compound; symmetry; theory; formation energy per atom [eV per atom]
RbLiTlSb; R3m; AM05; -0.40
ordered Mg0.5Cd0.5Se; Cm, No. 8; DFT (r2SCAN); -1.11